Simulation summary

r²SCAN+SOC predicts that AlCdPt2In2 (P-4m2) has a N(E) within ~0.2 eV of E_F of 0.358 states/eV per atom.